| Formula | System | Method | Remark | Result |
|---|---|---|---|---|
| amorphous InGaZnO₄ with a surface OH density of 6.9 nm⁻² | reaction O-H* + SiH2Cl2 → O-SiH2Cl* + HCl (first ligand exchange), 1.16 nm² supercell | transition-state theory on RPBE//r²SCAN+rVV10 | r2SCAN+rVV10 missed its lab check on barriers; a higher saddle may lie on the way; one patch of a glass that a learned potential made | common logarithm of the reaction rate in s⁻¹ per open site under 1 Torr of reactant gas at 100 °C -4.5; common logarithm of the reaction rate in s⁻¹ per open site under 1 Torr of reactant gas at 200 °C -3.3; common logarithm of the reaction rate in s⁻¹ per open site under 1 Torr of reactant gas at 300 °C -2.6; common logarithm of the reaction rate in s⁻¹ per open site under 1 Torr of reactant gas at 400 °C -2.0 |
| amorphous indium gallium zinc oxide with an atomic ratio of In:Ga:Zn = 2:3:1 | O atom (bonded to 2 In and 1 Ga; to 2 In, 1 Ga and 1 Zn without the defect; 2.84 Å from the defect) at an O vacancy holding one H (charge -1; as H on metal; the missing O was bonded to 2 In, 1 Ga and 1 Zn; nearest metals In at 1.7 Å, Zn at 2.2 Å, Ga at 2.3 Å, In at 3.1 Å and Ga at 3.4 Å) | r2SCAN meta-GGA | not checked against measurements; a learned potential made the glass; it may ionize in a larger cell; metals trap two of the electrons, and in HSE06 such forms are almost never as stable as charge +1; without the cell's charged background, about 0.2 eV higher per unit of positive charge; with the core hole its sign may differ | ΔEB(O 1s, initial state) with respect to the pristine-film O average 0.14 eV; initial-state oxygen 1s core-electron binding energy minus that of the same atom without the defect -0.05 eV |
| reaction SiHC(CH3)(NCH3)2* → Me-amd* + SiH* on Ni/Si-terminated NiSi(010) (axes b < a < c) | Me-amd: N,N'-dimethylacetamidinate | harmonic transition-state theory on rev-vdW-DF2 | this method missed its lab check on barriers | log10 of the forward rate constant in s⁻¹ at 200 °C 9.6; log10 of the forward rate constant in s⁻¹ at 300 °C 10.3; log10 of the forward rate constant in s⁻¹ at 400 °C 10.7; log10 of the reverse rate constant in s⁻¹ at 300 °C, per site at unit coverages 1.1 |
| beta-Si₃N₄ | Al_{Si}–Hᵢ complex, net spin moment: 1 μB for charge -1, 0 μB for charge -2 | HSE06 hybrid DFT | one charge is never the lowest (negative U); it has rearranged away from the named sites; the pair isn't bound at some charges; one vibration describes it poorly; such barriers missed their lab check, and real ones can be far lower | height of the crossing point above the initial-state minimum in the configuration coordinate diagram, electron capture at q = -1 0.50 eV; Marcus electron-capture barrier, q = -1 0.07 eV; Eb (Marcus), hole capture, q = -2 0.21 eV |
| hydroxylated m-HfO₂(-111) with 2.3 terminal OH, 2.3 bridging OH and 2.3 H₂O per nm² | surface O atom (bonded to 2 H and Hf; donating an H bond to F; 0.2 Å below the adsorbate-free surface's top heavy atom) beside reacted hexafluorobutadiene (split into F (on Hf) and C4F5 (on O)), surface coverage 0.76 nm⁻² | r²SCAN+rVV10 | other products may be lower | O-H bond length (min) 0.97 angstrom; O-H bond length (max) 0.98 angstrom; O-Hf bond distance 2.32 angstrom; H···F distance as donor D in D–H···F 1.84 angstrom |
| Rh growth on Rh(100) by thermal ALD, half-cycle A: Rh(CH₂CHCH₂)(CO)₂, half-cycle B: O₃ | doses: 10 Pa for 2 s then 100 Pa for 10 s, with 5 s purges | a mean-field microkinetic model on rev-vdW-DF2 (worse than guessing on published processes) | this model missed its lab check; the model has no sink for the precursor's carbon, so any that stays limits growth; no sign that the precursor is stable; saturation is unsure, as dense layers rebuild the surface; the precursor may go on decomposing, so the real window may end far lower; the film may be impure | ALD window upper limit (scan range 50–400 °C) 400 °C |
| CH₂OH on acac-precovered Ir(211) (1.6 acac/nm²) | 1.82 nm² cell, acac: acetylacetonate | rev-vdW-DF2 | this method missed its lab check on clean surfaces; the layer has a lower arrangement that the search missed; the search may have missed a lower arrangement of the layer | ΔE_form with CH₄, H₂O and H₂ gases as the energy reference 0.28 eV |
| solid Sn(PMe3)2Cl4 | crystal of discrete molecules packed in P21/c, 2 f.u. in the primitive cell | PBE0-D4//rev-vdW-DF2 | the same calculation in rev-vdW-DF2 missed its lab check on differences between like compounds; melting and decomposition are ignored; this method overstates metal-organics' vapor pressures, on average over tenfold; a very soft mode may overstate the entropy and pressure | log10 VP (Pa, 200 °C) 1.8 |
| otherwise H-covered Si(001)-2×1 | band of the umbrella of GeH3 bonded to Si (mixed with the umbrella of GeH3 bonded to Ge; one mode per cell) at the reacting site after the step Ge2H6(g) → GeH3* + GeH3* (at the two atoms of one dimer (bare Si and bare Ge)), 2.4 nm² cell | rev-vdW-DF2 | the product may have lower forms | harmonic frequency ω 753 cm⁻¹ |
| α-cristobalite SiO₂(101) with OSiMe3 and OH coverages of 2.4 and 2.4 nm⁻² | Si atom (in a molecule with no bond to the surface; bonded to 4 O) of intact adsorbed Si(OEt)4, surface coverage 0.61 nm⁻² | r²SCAN ΔSCF on r²SCAN+rVV10 geometries | its lab check passed, but had no case like this; one of several forms of this termination | Si 2p3/2 core ionization energy (relative to the vacuum level of the surface with no adsorbate, calibrated using one experimental peak) 107.29 eV; Si 2p3/2 BE shift from the substrate signal -0.55 eV; initial-state part of BE(Si 2p3/2) − BE(substrate Si 2p3/2) -0.53 eV; final-state contribution to the Si 2p3/2 core-level shift relative to the substrate peak -0.02 eV |
| rutile (TiO₂) | Cr_{Ti}, charge state +2 | r2SCAN meta-GGA | such values missed their lab check, which had only other elements | mean initial-state Ti 2p binding energy shift of 2 atoms at 3.0 Å from the defect centre, relative to the pristine crystal 0.03 eV; mean initial-state Ti 2p binding energy shift of 2 atoms at 3.5 Å from the defect centre, relative to the pristine crystal -0.15 eV; mean initial-state Ti 2p binding energy shift of 2 atoms at 3.6 Å from the defect centre, relative to the pristine crystal -0.19 eV |
| Ga on Si's site near the interface of SiO2 on the polar faces of Al0.25Ga0.75N | 5.8 Å into the amorphous SiO2 from interface 2, the N face, (000-1), of Al0.25Ga0.75N against SiO2, at a site bonded to 4 O, Fermi level at the VBM of Al0.25Ga0.75N, against α-Ga and Si | HSE06 hybrid DFT | one site in one model; a hybrid's energy for a metal is a doubtful reference; not checked against measurements | defect formation energy in charge state 0 5.61 eV; defect formation energy in charge state -1 6.32 eV |
| the aqueous cleavage of the Si-O bond of Si(CH3)(OH)2-OSiH3 (a cluster model of a low-k organosilicate) by HF2⁻ | 4 further explicit waters, etchant at 1 mol/L, associative path | ωB97M-V/SMD//B3LYP-D4 | this method missed its lab check | relative electronic energy of the pre-reactive complex (separated reactants set to zero) -46.5 kJ mol⁻¹; relative electronic energy of TS1 (Si–F bond forming, separated reactants = 0) -7.1 kJ mol⁻¹; electronic energy of INT (adduct) relative to infinitely separated reactants -21.3 kJ mol⁻¹; E_elec(TS2, Si–O breaking and H transfer) − E_elec(separated reactants) -10.2 kJ mol⁻¹; ΔE_elec of the product complex vs. separated reactants -52.8 kJ mol⁻¹ |
| clean (110) surface of molybdenum | band of the antisymmetric C-H stretch of CH3 bonded to C (mixed with the C-H stretch of CH bonded to two C and two Mo; one mode per cell) at the reacting site after the step Pt(MeCp)Me3 → Pt(MeCp)Me2* + Me*, cell area 1.1 nm² | rev-vdW-DF2 | not checked against measurements; other bonds also changed, which the equation doesn't show; the product may have lower forms | infrared intensity per cell for polarization perpendicular to the surface 0.2 km/mol |
| surface reaction Si₂H₆* → SiH₃SiH₂* + H* on silicon-terminated NbSi₂(10-12) precovered with 3.9 N(CH₃)₂/nm² | surface cell area 1.53 nm² | harmonic transition-state theory on optB88-vdW//rev-vdW-DF2 | the same calculation in rev-vdW-DF2 missed its lab check on clean surfaces' barriers; the layer rearranges into a higher form than its reference, and a lower one may exist | log₁₀ of the reaction probability per gas-surface collision at 300 °C, without blocking by the layer -2.0 |
| amorphous GaZnO_x (Ga/Zn = 1/2) | O atom (bonded to 1 Ga and 3 Zn; 3.36 Å from the defect) at an O vacancy with one H 4.0 Å away (charge -1; as H on metal; the missing O was bonded to 1 Ga and 2 Zn; the metals nearest to the vacant site are Zn at 1.4 Å, Zn at 1.7 Å, Ga at 2.1 Å, Ga at 3.1 Å and Zn at 3.2 Å) | HSE06 on r²SCAN geometries | such values missed their lab check; a learned potential made the glass; metals trap two of the electrons, and in HSE06 such forms are almost never as stable as charge +1 | electric quadrupole coupling constant C_Q of the O-17 nucleus -1.52 MHz |